[optB86b-vdW] monolayer SnSe2 on a polar monolayer of α-In2Se3-type Al2Se3, 1×1 on 1×1 cells, the polar layer strained to fit, the polar layer's dipole towards SnSe2, which lies on its fourfold side (remark: not checked against measurements; rough, as the gap is nearly or fully closed): electrostatic potential step (vacuum above minus below) = 1.346 V